At the BLYP level, cubic perovskite BiKO3 [No. 221] shows a density of states N(E) averaged over approximately E_F ± 0.2 eV of 0.647 states/eV per atom.